r2SCAN+rVV10 gives TiO2 (110) [P42/mnm]/cubic CuI (110) a separation work of 0.231 J m⁻², a shortest distance across the interface of 2.00 angstrom and a dipole-induced potential shift at the interface of 0.272 eV.
r2SCAN gives the interface between In and Cd2SeTe (001) an interfacial energy of 0.0976 J m⁻².
HSE06+SOC predicts that In0.5625Ga0.4375As/In0.125Ga0.875As0.4375Sb0.5625 on InP(001) has a CBM of In0.125Ga0.875As0.4375Sb0.5625 relative to In0.5625Ga0.4375As of 0.450 eV, a VBM of In0.5625Ga0.4375As relative to In0.125Ga0.875As0.4375Sb0.5625 of -0.483 eV, a computed bandgap of In0.5625Ga0.4375As of 0.601 eV and a computed bandgap of In0.125Ga0.875As0.4375Sb0.5625 of 0.568 eV.
G0W0 with spin-orbit coupling predicts that Rb3LuNb2O8 (space group P-3m1, #164) has a computed band-gap energy of 6.82 eV.
r2SCAN+rVV10 gives Ir(001) on HfO2(210) (polar orthorhombic hafnia structure) an interface spacing of 2.08 angstrom.
r2SCAN gives Ti6BeGe2 (space group P-62m, #189) a volumetric mass density of 5.20 g cm⁻³, an energy relative to competing phases of 4 meV/atom and a DOS at the Fermi level of 0.65 per eV per atom.
HSE06+SOC predicts that the In0.375Ga0.625As/Al0.4375Ga0.5625As heterojunction, pseudomorphic on GaAs(001) has a CBM of Al0.4375Ga0.5625As relative to In0.375Ga0.625As of 0.692 eV, a VBM of In0.375Ga0.625As relative to Al0.4375Ga0.5625As of 0.401 eV, a computed bandgap of In0.375Ga0.625As of 0.823 eV and a computed bandgap of Al0.4375Ga0.5625As of 1.92 eV.
r2SCAN with HSE06's edges predicts that CaCdHf2O6 (space group R-3, #148) (partner: Ru(0001)) has a Schottky barrier for electron injection from ruthenium (0001) calculated using r2SCAN with HSE06 band-edge positions of 3.04 eV and a Schottky barrier height for holes φ_Bp against ruthenium (0001), calculated with r2SCAN and HSE06 band-edge positions of 2.14 eV.
r2SCAN+rVV10 with HSE06 band edges predicts that cubic RbF (100) on top of monoclinic As2Te3 (001), lattice match 2 has a VBM of RbF relative to As2Te3 of -2.64 eV and a CBM of RbF relative to As2Te3 of 4.44 eV.
r2SCAN+rVV10 predicts that rutile RuO2 (110)/hcp Er (0001), lattice match 2 has a separation work of 5.83 J m⁻², a shortest distance across the interface of 2.08 angstrom and an interfacial contact potential of 2.09 eV.
r2SCAN+rVV10 predicts that defect chalcopyrite ZnIn2Se4 (100)/cubic GaAs (110) has a separation work of 0.523 J m⁻², a shortest distance across the interface of 2.36 angstrom and a dipole-induced potential shift at the interface of 0.929 eV.
r2SCAN with HSE06 band edges gives the interface between Cu and ZnSe (110) (remark: this method failed a lab check: a barrier's change between two contacts on one III–V crystal; this method failed a lab check: a barrier's change between two nitrides or other such compounds on Si or Ge) an n-type barrier height of 0.959 eV and a p-type barrier height of 1.33 eV. Experiment gives Cu on ZnSe a Schottky barrier for electrons of 1.1 eV (300 K, n-type).